Simulation summary

Formula & Space group & System & Functional & Ionization potential [eV] \\
\hline
Fe2(OH)3Cl & C2/m & (11-1) surface, ending in Cl over OH, from the bulk band edges & r2SCAN+U & 5.03 \\
KNOF2 (210) & No. 62 & top layer F, then N, from the bulk band edges & HSE & 8.27 \\
ZnCaSrSb2 (010) & No. 36 & top layer Sr, then Sb, from the bulk band edges & HSE & 2.67 \\
MnZnMgF6 (10-11) & No. 163 & top layer F, then F and Mg, from the bulk band edges & HSE & 7.30 \\
Cu2V2O7 & Fdd2 & (110) surface, ending in 3 O (out of CuVO4) over CuVO (out of CuVO4) and V, from the bulk band edges & HSE & 8.83 \\
Cd5Te4S (01-120) & No. 160 & top layer Cd5Te4S, then Cd5Te4S, from the bulk band edges & HSE & 5.62 \\
half-Heusler BiNiY (100) & No. 216 & top layer YBi, then Ni, from the bulk band edges & HSE & 3.33 \\
Pb6CdTeO10 & C2221 & (001) surface, ending in half a plane of O over O and PbTe, from the bulk band edges & HSE & 6.81 \\